Within DFT (r2SCAN), cubic YOF (F-43m, No. 216) is found to have a lowest ω_opt(Γ) (< 0 if imaginary) of 269.5 cm^-1, an average lattice thermal conductivity at 300 K of 14.20 W/m-K and a lattice thermal conductivity (κ_xx + κ_yy + κ_zz)/3 at 300 K with one isotope per element of 14.21 W/m-K.

TiSn₃Se₈ (P2/m, No. 10) was studied in r2SCAN+D3(BJ), where its lowest ω_opt(Γ) (< 0 if imaginary) equals -87.82 cm^-1.

ScRu₂P₂ (I4/mmm, No. 139) was studied in DFT-PBEsol, where its lowest ω_opt(Γ) (< 0 if imaginary) equals 117.8 cm^-1.

BaZrAsPO₈ (Cm, No. 8) (biaxially strained by -1.6% in the (001) plane) was studied in DFT-PBEsol, where its lowest ω_opt(Γ) (< 0 if imaginary) equals -46.58 cm^-1, its relative permittivity ε_r (electronic contribution, averaged over directions) equals 3.256 and its orientationally averaged refractive index in the long-wavelength limit equals 1.804.

Within DFT (r2SCAN), L12 TaCo3 (Pm-3m) is found to have a lowest ω_opt(Γ) (< 0 if imaginary) of 177.0 cm^-1.

Ga₃AlN₂P₂ (Cmm2, No. 35) was studied in hybrid DFT (HSE06), where its lowest ω_opt(Γ) (< 0 if imaginary) equals 130.5 cm^-1.

MgY₃C (Pm-3m, No. 221) (+3% uniaxial deformation along [110]) was studied in hybrid DFT (HSE06), where its lowest ω_opt(Γ) (< 0 if imaginary) equals 73.43 cm^-1.

Cu2ZrAs2 (P-3m1) was studied in HSE12s, where its lowest ω_opt(Γ) (< 0 if imaginary) equals 88.22 cm^-1.

Within DFT (r2SCAN), TaFeAuAl (F-43m) (remark: not the ground state) is found to have a lowest ω_opt(Γ) (< 0 if imaginary) of 130.5 cm^-1.

CaNbP (P4/nmm) was studied in PET-MAD-S 1.6 (machine-learned potential), where its lowest ω_opt(Γ) (< 0 if imaginary) equals 165.9 cm^-1.

MgSc₂Ti (P4/mmm, No. 123) was studied in hybrid DFT (HSE06), where its lowest ω_opt(Γ) (< 0 if imaginary) equals 158.1 cm^-1.

Fe₃CoNi₂Ge₂ (Fmmm, No. 69) was studied in DFT-PBEsol, where its lowest ω_opt(Γ) (< 0 if imaginary) equals 45.80 cm^-1.